{"formula": "C2N2S2Se", "sg": "Pnma, #62", "case": "+3.6% (001) biaxial strain", "xc": "r²SCAN+D3(BJ)-ATM", "theoretical smallest direct gap [eV]": 2.511}
{"formula": "Zr4TiZn5", "sg": "P4/mmm", "xc": "r2SCAN", "lattice parameter along the a axis [angstrom]": 3.278, "c-axis length [angstrom]": 16.50, "D_calc [g/cc]": 6.930, "average nearest-neighbor distance [angstrom]": 2.825}